Simulation summary

Task: estimate the PBEsol+SOC result for Mg4As3 [I-43d, no. 220].
Answer: DOS near EF (about ±0.4 eV) 0.491 states/eV per atom

Q: What does r²SCAN+D4 give for a S atom occupying an As lattice site (SAs) (next to 2 B) in In2GaBAs4 [Pmm2, no. 25] (1 in 16)?
A: The net spin magnetisation per cell is 0.926 μB and the largest local spin magnetic moment μ_spin is 0.318 μB.

Q: What does GGA-PBEsol give for SrCuMnSe3 [Cmcm, no. 63] (remark: without LO-TO splitting)?
A: The highest phonon wavenumber at q = 0 (without LO–TO splitting) is 212 cm^-1.

Task: estimate the GGA-PBEsol result for the (001) surface of ScIrO4 [P21/c] (10.6 Å film).
Answer: DOS near EF (about ±0.2 eV) 0.619 states/eV per atom

Q: What does HSE give for the (100) facet of FrLiPo [P4/nmm, no. 129] (7.7 Å film)?
A: The EA is 2.3 eV.

Q: What does HSEsol+SOC give for Pb5STe4 [C2/m, no. 12]?
A: The calculated minimum direct energy gap is 0.191 eV.

Task: estimate the MS-B86bl result for a (110)-cut slab of Sc2PtSn (about 9 Å thick (on the ordered crystal's own axes)).
Answer: calculated band gap Eg 0.0 eV

Q: What does r²SCAN+rVV10+SOC give for a neutral vacancy on the S sublattice (VS) (site 7 of 7) in Pb3Bi2S6 [P-1, no. 2] (44-atom cell, from the pure elements) (remark: doubtful: it includes the strain energy of another functional's geometry)?
A: The formation enthalpy is 1.9 eV.